Computed values

## ordered Sn0.5Si0.5O2 (space group P-3m1)
GGA-PBE results
CBM effective mass: 0.43 mₑ

## ordered Hf0.25Zr0.5Ti0.25Se2 (space group Amm2)
vdW-DF results
CBM effective mass: 4.63 mₑ

## GaB2N3 (space group Imm2)
GGA-PBEsol results
CBM effective mass: 0.41 mₑ

## barium lead tin oxide BaPbSn2O6 (space group Amm2)
PBE+D3(BJ) results
CBM effective mass: 0.24 mₑ

## lead zinc iodide PbZnI4 (space group P3m1), (0001)-plane biaxial strain: -2.4%
PBE+D3(BJ) results
CBM effective mass: 0.42 mₑ

## cesium calcium vanadium oxide Cs2CaV4O12 (space group P4/mmm)
r2SCAN meta-GGA results
CBM effective mass: 2.27 mₑ

## PbSiCl6 (space group C2)
PBE+D3(BJ) results
CBM effective mass: 1.66 mₑ

## PbZnGeSe4 (space group I-4), fixed PbZnSiSe4 cell
r2SCAN meta-GGA results
CBM effective mass: 0.69 mₑ

## lithium copper oxide LiCu3O2 (space group R-3m)
PBE+D3(BJ) results
CBM effective mass: 1.15 mₑ

## Ca2SnTeO6 (space group C2/m)
GGA-PBE results
CBM effective mass: 0.45 mₑ

## calcium lead tin oxide CaPbSn2O6 (space group P4mm)
GGA-PBEsol results
CBM effective mass: 0.26 mₑ

## ordered Ge0.25Si0.75O2 (space group P2/m)
GGA-PBEsol results
CBM effective mass: 0.46 mₑ

## potassium lanthanum tin oxide KLaSn2O6 (space group P4/mmm)
revTPSS results
CBM effective mass: 0.21 mₑ

## Mg4TiSiO8 (space group F-43m)
GGA-PBEsol results
remark: doubtful
CBM effective mass: 3.59 mₑ

## RbOH (space group Cmcm), under +3% shear between [010] and [001]
optB86b-vdW results
CBM effective mass: 0.44 mₑ

## HfS2, sheet, +0.75% biaxial strain in its plane
GGA-PBE results
CBM effective mass: 0.45 mₑ